Calculated properties

wurtzite Al₀.₆₇Sc₀.₃₃N with 4.17% of the anions replaced by P, stress-free, one quasi-random Al32Sc16P2N46 cell, uniform polarization reversal through the layered hexagonal structure by LDA (remark: the same calculation in r2SCAN+rVV10 missed its lab check; real films switch at far lower fields) → intrinsic Ec from the steepest slope of the path (forward) 21.9 MV/cm, theoretical intrinsic coercivity from the steepest slope of the polarization-reversal path, backward 22.2 MV/cm